Computed values

shorted capacitor of polar (Pca21) Hf0.5Zr0.5O2 (001) on Ti-ended TiN(111) and under Mo(110), 8 cation planes thick, ordered alloy, rock-salt TiN and bcc Mo strained to fit the film, abrupt single-domain model, polarization counted from cubic fluorite, polarized toward the top interface, at the interface that the polarization points away from
functional: r²SCAN+rVV10
remark: not checked against measurements
area-normalised count of contacts from film oxygen to electrode titanium: 22.7 per nm²
minimum O(film)–Ti(electrode) interatomic distance d_min: 2.07 Å
average O–Ti contact length (O in the film, Ti in the electrode): 2.15 Å
area-normalised count of contacts from film zirconium to electrode titanium: 12.6 per nm²
minimum Zr(film)–Ti(electrode) interatomic distance d_min: 2.93 Å
average Zr–Ti contact length (Zr in the film, Ti in the electrode): 3.43 Å

magnesium oxide [#225], sodium–vacancy defect pair (NaMg–VMg), charge -1, spin 1, about C2v symmetry, nucleus: Mg with 6 O at 2.02 to 2.17 Å, 2.17 Å from the atom with the most spin, mean of 2 alike
functional: HSE06
CQ(²⁵Mg): 4.98 MHz
electric field gradient asymmetry parameter: 0.34
Voronoi spin population of the atom: 0.009 electrons
l = 0 projected spin population in the atom's PAW sphere: -0.002 electrons
p-orbital spin population in the atom's PAW sphere: 0.001 electrons
d contribution to the site's PAW-sphere spin magnetisation: 0.003 electrons

uncovered (110) face of tungsten, Ru atom (bonded to 5 C, and to 2 W of the surface) of intact adsorbed tricarbonyl(1,3-cyclohexadiene)ruthenium, adsorbate coverage of 0.88 per nm²
functional: r²SCAN ΔSCF on r²SCAN+rVV10 geometries
remark: not checked against measurements; partly dissociated, with a bond stretched by over 18%; less sure for a transition metal in a compound
core-level Ru 3d5/2 binding-energy shift (relative to Ru bonded to 7 C in gaseous Ru(chd)(CO)3, after adding the adsorbate-free surface's work function): -2.29 eV
initial-state part of the Ru 3d5/2 shift (relative to Ru bonded to 7 C in gaseous Ru(chd)(CO)3, after adding the adsorbate-free surface's work function): 0.21 eV
final-state (screening) part of the Ru 3d5/2 shift (relative to Ru bonded to 7 C in gaseous Ru(chd)(CO)3, after adding the adsorbate-free surface's work function): -2.50 eV

a-GaZnO (Ga:Zn = 1:1), H atom (neighbours Zn at 1.67 Å (which has 3 O), Zn at 1.82 Å (3 O); nearest O at 2.52 and 2.82 Å) at an O vacancy holding one H (charge 0; as H on metal; the missing O was bonded to 1 Ga and 3 Zn; nearest metals Zn at 1.8 Å, Zn at 1.9 Å, Ga at 1.9 Å, Ga at 2.9 Å and Zn at 3.0 Å)
functional: LAK on r²SCAN geometries
remark: a learned potential made the glass; it may ionize in a larger cell; this form is never the stable one in HSE06
site-projected s spin magnetisation (PAW sphere): 0.041 electrons